DFT results

| formula | space group | method | remark | result |
|---|---|---|---|---|
| LiCr2SbO6 | #146 | r2SCAN+U | - | electron density-of-states effective mass 2.82 m_e; smallest splitting between the lowest and next conduction bands near the conduction band minimum 0.41 eV; lightest principal electron mass 1.61 m_e; electron effective mass in the heaviest direction 2.45 m_e; energy separation to the next conduction band at the CBM 0.59 eV; valence-band DOS effective mass 13.25 m_e |
| Sr2Nb2O5 (strontium niobium oxide) | #123 | r2SCAN meta-GGA | - | minimum ħω_p over polarizations 1.85 eV; flat-surface solar absorptance 49 %; negative of the ratio of the real to the imaginary part of the permittivity at 633 nm 1.17; reflectivity R(λ = 633 nm) 54 %; T_vis (daylight, 10 nm thick film) 80 %; ΔR between polarizations at 633 nm 22 points |
| DySCl | Pmmn | HSE06 hybrid DFT | 4f levels left out | theoretical minimum vertical gap between the valence and conduction bands 3.81 eV |
| CaSi2H4I2 | #12 | r2SCAN+rVV10 | - | atomic volume 21.4 Å3/atom |